When F transfer from adsorbed SiH2F2 to the Ni/Si-terminated NiSi(010) surface (unit cell with b < a < c) to give SiH2F* and F* is calculated with harmonic transition-state theory on optB88-vdW//rev-vdW-DF2 (remark: the same calculation in rev-vdW-DF2 missed its lab check on barriers; a bond is so stretched that an adsorbate may be little more than its pieces), the log10 of the reverse rate constant in s⁻¹ at 300 °C, per site at unit coverages is 2.3. We ran harmonic transition-state theory on optB88-vdW//rev-vdW-DF2 on SiCl3OH* dissociation into SiCl2OH* and Cl* on Si-terminated Mo3Si(110) with 11.8 preadsorbed O atoms per nm² (surface cell area 1.35 nm²) (remark: the same calculation in rev-vdW-DF2 missed its lab check on clean surfaces' barriers; the surface itself rearranges; the layer rearranges into a lower form than its reference; the layer has a lower arrangement that the search missed) and found that its log10 of the reverse rate constant in s⁻¹ at 300 °C, per site at unit coverages is 1.9. We ran harmonic transition-state theory on RPBE//rev-vdW-DF2 on the reaction RhH(CO)4* → Rh(CO)4* + H* on Rh(111) (remark: a ligand is bound by another atom than usual; it probably has a faster way to split) and found that its log10 of the reverse rate constant in s⁻¹ at 300 °C, per site at unit coverages is 6.4. We ran harmonic transition-state theory on RPBE//rev-vdW-DF2 on the reaction SiH2I* → SiH2* + I* on Si-terminated ZrSi2(021) (axes c < a < b) and found that its log10 of the reverse rate constant in s⁻¹ at 300 °C, per site at unit coverages is 4.3. We ran harmonic transition-state theory on RPBE//rev-vdW-DF2 on adsorbed Si3H8 splitting into adsorbed SiH3SiH2 and adsorbed SiH3 on the Si-terminated (111) facet of CoSi2, precovered with 1.8 PF3 nm⁻² (surface cell area 1.12 nm²) (remark: an adsorbed state may be short-lived) and found that its log10 of the reverse rate constant in s⁻¹ at 300 °C, per site at unit coverages is -6.8. When the reaction Ir(Cp)* + O* → Ir(cyclo[CCHCHCHCH])* + OH* on Ir(211) is calculated with harmonic transition-state theory on rev-vdW-DF2 (remark: this method missed its lab check on barriers; an adsorbate's ring lies on the surface, and has nearly left its metal), the log10 of the reverse rate constant in s⁻¹ at 300 °C, per site at unit coverages is 4.4. When the decomposition of the HCl adsorbate to Cl and H adatoms on aluminum-terminated NiAl(100) is calculated with harmonic transition-state theory on RPBE//rev-vdW-DF2 (remark: probably too high; no saddle, as the path falls straight to the products; a reactant or product has no intact minimum), the log10 of the reverse rate constant in s⁻¹ at 300 °C, per site at unit coverages is -3.1. When the reaction Ru(cyclo[CH2CHCHCHCHCH])(PhEt)* → Ru(PhEt)* + cyclo[CH2CHCHCHCHCH]* on Ru(0001) (PhEt: ethylbenzene) is calculated with harmonic transition-state theory on optB88-vdW//rev-vdW-DF2 (remark: the same calculation in rev-vdW-DF2 missed its lab check on barriers; only an estimate, as no saddle converged), the log10 of the reverse rate constant in s⁻¹ at 300 °C, per site at unit coverages is 2.6.